DFT results

Task: estimate the r2SCAN result for a (110) slab of La3B2N4 (space group Immm).
Answer: surface energy 1.06 J/m²

Q: What does r2SCAN give for a (001) slab of Cd4TeSe3 (space group I-42m)?
A: The surface energy is 0.43 J/m².

Q: What does r2SCAN give for a (411) slab of Ba3Ag4Sn4 (space group Immm)?
A: The surface energy is 0.55 J/m².

Q: What does r2SCAN give for a (311) slab of Sc2VIr5B2 (space group P4/mbm) (terminated at a different atomic plane)?
A: The surface energy is 2.27 J/m².

Task: estimate the r2SCAN result for a (21-1) slab of HfZr4N (space group C2/c).
Answer: surface energy 2.01 J/m²

Task: estimate the r2SCAN result for a (130) slab of Ta2Be3 (space group Cmcm).
Answer: surface energy 3.13 J/m²

Task: estimate the r²SCAN+rVV10 result for a (110) slab of In7GaP8 (space group F-43m).
Answer: surface energy 0.85 J/m²

Task: estimate the r2SCAN result for a (011) slab of Ir3Si5 (space group P21/c).
Answer: surface energy 1.84 J/m²

Task: estimate the r2SCAN result for a (130) slab of KEr2CuSe4 (space group Cmcm).
Answer: surface energy 0.45 J/m²

Q: What does r²SCAN+rVV10 give for a (001) slab of Zn2Ge2SbAs3 (space group C2) (remark: may be polar)?
A: The surface energy is 0.87 J/m².

Task: estimate the rev-vdW-DF2 result for a (0001) slab of Bi8Se3 (space group R-3m).
Answer: surface energy 0.26 J/m²

Q: What does r²SCAN+rVV10 give for the (011) surface of Ba2CdAs2 (space group Cmc21)?
A: The surface energy is 0.71 J/m².

Task: estimate the r²SCAN+rVV10 result for the (001) surface of AgIn3P2Te2 (space group P-4m2).
Answer: surface energy 0.34 J/m²

Q: What does r²SCAN+rVV10 give for a (110) slab of SrPd4Bi12 (space group Im-3) (remark: perhaps lowered by a distortion)?
A: The surface energy is 0.69 J/m².

Q: What does r2SCAN give for the (210) surface of GdNi2 (space group Fd-3m)?
A: The surface energy is 1.61 J/m².

Task: estimate the r2SCAN result for a (100) slab of Y3Sc2Ga3O12 garnet.
Answer: surface energy 1.61 J/m²